{"formula": "niobium nitride (NbN)", "sg": "No. 187", "case": "O_{i} defect, lowest-energy site, O coordinated by 3 Nb and 6 N, O from H2O with H2 as by-product", "xc": "r2SCAN", "remark": "not checked against measurements", "dissolution energy neglecting zero-point vibrations [eV]": 2.65, "E_sol (with ZPE) [eV]": 2.47}
{"formula": "hydroxylated rutile SnO2(110) with surface densities of 4.7 terminal and 4.7 bridging OH per nm²", "case": "surface Sn atom (bonded to 5 O, and to O of the adsorbate; 2.0 Å below the adsorbate-free surface's top heavy atom) beside the adsorbed product of the step OH* + MeSO3H → O3SMe* + H2O, adsorption density 0.78 nm⁻²", "xc": "r²SCAN on r²SCAN+rVV10 geometries", "remark": "the product may have lower forms", "Bader atomic charge q(Sn) in the electronic ground state [e]": 2.60, "atoms-in-molecules (AIM) charge on Sn with the core vacancy present and its charge counted [e]": 2.92}
{"formula": "α-cristobalite SiO2(101) with 4.9 F per nm²", "case": "etch step (*O)2SiF2 + Cl(g) → (*O)SiClF2 + *O• (Cl• breaking the Si-O back bond, from the Si side; once the site has reacted with 1 HF), 1.63 nm² cell", "xc": "RPBE//r²SCAN+rVV10", "remark": "r2SCAN+rVV10 missed its lab check on barriers; semilocal DFT tends to lower or remove radicals' barriers; without the halogen atom's spin-orbit coupling", "ΔE_TS (relative to the separated reactants) [eV]": 1.24}
{"formula": "missing O atom near the interface of an Al2O3 film on Ge(001)", "case": "interface 1: Al2O3/top Ge(001) face, depth into amorphous Al2O3: 6.0 Å, site coordination: 3 Al", "xc": "HSE06", "remark": "one site in one model", "spin-only total magnetic moment of the supercell, charge state +1 [Bohr magnetons]": 1, "d_min(Al–Al) across the vacancy, q = +1 [Å]": 3.35, "largest atomic Hirshfeld spin population, on Al, charge state +1 [Bohr magnetons]": 0.34}
{"formula": "borosilicate glass (Si30B8O72 model, Si:B = 15:4)", "case": "reaction Si-O + H2 → Si-H + H-O of one molecule with one Si-O bond, mean value for 3 representative bonds", "xc": "r²SCAN+rVV10", "remark": "barely checked against measurements; the glass is a bond-switching model; probably about 0.2 eV too low, to judge by coupled cluster on molecules", "E_TS (vs. free gas + empty glass) [eV]": 2.65, "activation energy relative to the molecule's lowest-energy state next to the bond [eV]": 2.68}
{"formula": "In-Ga-Zn oxide (amorphous, 1:4:1 metal atomic ratio)", "case": "O atom (neighbours Ga at 1.85 Å (which has 5 O), Ga at 2.00 Å (6 O), In at 2.13 Å (6 O); 2.84 Å from the defect) at interstitial H (charge -1; as H on metal; nearest metals Ga at 1.5 Å, Ga at 2.6 Å, Ga at 2.6 Å, In at 2.9 Å and Zn at 3.2 Å)", "xc": "HSE06 on r²SCAN geometries", "remark": "such values missed their lab check; a learned potential made the glass; usually not the lowest form at this charge; includes a lasting rearrangement of the glass", "C_Q(¹⁷O) [MHz]": 4.63, "EFG tensor asymmetry": 0.89}
{"formula": "amorphous WSi2 with one W atom replaced by Be", "case": "mean value over the sites sampled", "xc": "RPBE on r²SCAN geometries", "remark": "not checked against measurements; a learned potential made the glass", "ΔE_sub, reference: bulk Be, bulk W [eV]": 1.07}
{"formula": "intermediate in the aqueous oxidation of the Ge-Ge bond of GeH(OH)2-GeH3 (a cluster model of germanium) by H2O2 with F⁻", "case": "3 further explicit waters, etchant at 1 mol/L, its parts already together, multistep oxidation; at this point: adduct", "xc": "ωB97M-V/SMD//B3LYP-D4", "Wiberg bond index of the Ge–Ge bond to the leaving group": 0.92, "intrinsic atomic orbital (IAO) charge on the Ge center [e]": 1.02, "IAO charge on the leaving Ge [e]": 0.24}
{"formula": "free-standing Al2O3(001) (θ parent phase, C2/m, thickness of 6 cation layers)", "case": "-2% biaxially strained bare slab, indexed to a 11.8 × 2.9 × 5.6 Å cell", "xc": "one-shot HSE06 on r²SCAN+rVV10 orbitals and geometries", "remark": "not checked against measurements; the k-mesh can miss a band edge", "average bulk-based EA of the two surfaces [eV]": 4.39}
{"formula": "ruthenium (Ru)", "sg": "No. 225", "case": "stretched along [100] with all other stress components relaxed to a constant 8 GPa hydrostatic pressure, stress and strain in excess of their hydrostatic values", "xc": "PBEsol", "remark": "past the first instability in r2SCAN", "σ_true (tension, ε = 25%) [GPa]": 56.8, "σ_true (tension, ε = 27.5%) [GPa]": 56.9, "σ_true (tension, ε = 30%) [GPa]": 56.7, "σ_true (tension, ε = 32.5%) [GPa]": 55.3}
{"formula": "bixbyite In2O3", "sg": "Ia-3", "case": "Hf on In's site next to a vacancy of O, on the In site with 6 O neighbours at a mean 2.19 Å, net spin 1 μB at charge +2 and 0 μB at charge +1", "xc": "r2SCAN", "remark": "the pair isn't bound at some charges; from an extrapolated curve; such barriers missed their lab check, and real ones can be far lower", "classical barrier to electron trapping by the defect in charge state +2, from configuration-coordinate curves [eV]": 0.08, "nonradiative electron capture barrier in the Marcus approximation, charge state +2 before capture [eV]": 0.10}
{"formula": "wurtzite aluminum nitride", "sg": "No. 186", "case": "Ga_{Al}-Zr_{Al} pair, charge +1, atom: Ga with 4 N at 1.93 to 1.97 Å, part of the defect", "xc": "PBEsol ΔSCF on r²SCAN geometries", "remark": "such values missed their lab check, which had only other elements", "Ga 2p core-level shift with respect to Ga_Al in the 0 charge state [eV]": 0.54}
{"formula": "zinc-blende gallium phosphide", "case": "Ir_{Ga} defect, spin magnetic moments of 3 and 2 μB in charge states -1 and -2, respectively", "xc": "r2SCAN", "remark": "the spin is unsure; this method missed its lab check", "transition level ε(-/2-) measured from the VBM [eV]": 1.55, "transition level ε(-/2-) measured down from the CBM [eV]": 0.30}
{"formula": "normal Si-Si bond near the interface between SiO2 and Si0.75Ge0.25(001) strained to the Si lattice constant", "case": "1.5 Å deep in Si0.75Ge0.25 from interface 1, site coordinated by 1 O and 3 Si", "xc": "HSE06", "remark": "one site in one model", "spin-only total magnetic moment of the supercell, charge state 0 [Bohr magnetons]": 0.00, "shortest distance across the site, Si-Si (charge state 0) [Å]": 2.31}
{"formula": "the aqueous reaction H2O + AlCl2(NH2)(H2O) → NH3 + AlCl2(OH)(H2O)", "case": "undissociated molecules at 1 mol/L in pure water, no explicit solvent", "xc": "r²SCAN-D4/SMD//B3LYP-D4", "remark": "checked against only a few measurements", "ΔG of reaction (25 °C) [kJ/mol]": 34.2}
{"formula": "amorphous In-Ga-Zn oxide (In:Ga:Zn = 2:1:3)", "case": "Zn atom (bonded to 4 O; 3.75 Å from the defect) at an O vacancy (charge 0; the missing O was bonded to 3 In and 1 Zn; nearest metals In at 1.7 Å, Zn at 1.9 Å, In at 2.5 Å, In at 2.6 Å and In at 3.2 Å)", "xc": "r2SCAN", "remark": "such values missed their lab check; a learned potential made the glass; includes a lasting rearrangement of the glass", "⁶⁷Zn NMR quadrupolar coupling parameter C_Q [MHz]": -22.3, "EFG tensor asymmetry": 0.22}
{"formula": "the aqueous cleavage of the Cd-Te bond of Cd(OH)(H2O)2-TeH (a cluster model of CdTe) by OH⁻", "case": "3 further explicit waters, etchant at 1 mol/L, hydrolysis", "xc": "LC-ωPBE-D3(BJ)/SMD//B3LYP-D4", "remark": "this method missed its lab check; the metal has fewer neighbors than in many solids, so may react far more easily than its film; the metal may hold too few waters; ωB97M-V's barriers on metals are below measured ones", "activation free energy at 25 °C (largest rise from the reactants or any earlier minimum) [kJ/mol]": 52.5, "log10 of the Eyring rate constant per bond (s⁻¹) at 25 °C and 1 M etchant": 3.6}
{"formula": "C interstitial near the nitrided SiO2/4H-SiC interface on the polar faces", "case": "0.6 Å into the amorphous SiO2 from interface 2, the C face, (000-1), of 4H-SiC against nitrided SiO2, bonded to 1 C + 3 Si at charge +2, bonded to 1 C + 2 Si at charge -4", "xc": "r2SCAN", "remark": "one site in one model; one charge is only metastable; includes a wider rearrangement of the stack; its rebonding leaves an atom further out short of a bond; the defect moves or rebonds away from this site; not converged with the cell's size; the same calculation in HSE06 missed its lab check", "thermodynamic charge-state transition energy (-1/-3) measured from the valence band top of 4H-SiC [eV]": 2.95, "thermodynamic charge-state transition energy (-2/-3) measured from the valence band top of 4H-SiC [eV]": 2.90}
{"formula": "antimonselite (antimony selenide)", "case": "Ag_{Sb} defect, Wyckoff position 4c, coordinated by 6 Se at an average distance of 2.95 Å", "xc": "HSE06", "remark": "this charge state isn't settled", "r_min(Ag–Se), charge state q = +2 [Å]": 2.61, "Ag off-site displacement, q = +2 [Å]": 0.84, "r_min(Ag–Se), charge state q = +1 [Å]": 2.66, "Ag off-site displacement, q = +1 [Å]": 0.52, "r_min(Ag–Se), charge state q = 0 [Å]": 2.70, "Ag off-site displacement, q = 0 [Å]": 0.97}
{"formula": "monoclinic ZrO2", "sg": "P21/c", "case": "La on Zr's site", "xc": "r2SCAN", "r_min(La–O), charge state q = +1 [Å]": 2.25, "La off-site displacement, q = +1 [Å]": 0.17}
{"formula": "In-Ga-Zn oxide (amorphous, 2:3:1 metal atomic ratio)", "case": "Ga atom (bonded to 5 O at 1.84 to 2.31 Å), melt-quench model no. 8, without defects", "xc": "LAK on r²SCAN geometries", "remark": "such values missed their lab check; a learned potential made the glass", "⁷¹Ga NMR quadrupolar coupling parameter C_Q [MHz]": -11.9}
{"formula": "diamond-cubic germanium", "case": "Co_{Ge} defect, at the measured lattice, charge 0, spin 1/2, about C3v symmetry, nucleus: Ge with 4 Ge at 2.44 to 2.46 Å, 3.99 Å from the atom with the most spin, mean of 3 alike", "xc": "HSE06", "remark": "may be spin-contaminated; the isotropic part lacks core polarization", "principal HFCC A(⁷³Ge), smallest in magnitude [MHz]": -8.16, "⁷³Ge principal hyperfine coupling constant of intermediate magnitude [MHz]": -8.97, "germanium-73 hyperfine interaction along the principal axis of strongest coupling [MHz]": -9.12}
{"formula": "two H at a single O vacancy site in amorphous In Ga oxide with In and Ga in the atomic ratio 1:5", "case": "mean across sites", "xc": "DD-PBE0", "remark": "a learned potential made the glass; not checked against measurements", "depth of the ε(+2/0) transition level below the CBM, after any downhill hop at each charge [eV]": 0.44}
{"formula": "a single W adatom on Cu(100) with Ru in a quarter of its top layer", "xc": "PBEsol", "remark": "a lower site may have been missed; the adatom is metastable, as it's lower once it enters or rearranges the surface; the added element's arrangement is assumed", "ΔE_ex (exchange with a surface atom) [eV]": -1.707}